Q: What does rev-vdW-DF2 give for adsorbed IrCl₃ on Ir(111) with preadsorbed Cl at 7.8 atoms/nm² (lateral cell area: 1.03 nm²) (remark: the layer rearranges into a higher form than its reference, and a lower one may exist; an adsorbed state may be short-lived; the search may have missed a lower arrangement of the layer)?
A: The shortest bond from adsorbate Ir to surface Ir is 2.57 Å, the shortest bond from adsorbate Cl to surface Ir is 2.37 Å and the longest Ir-Cl bond length within the adsorbate is 2.33 Å.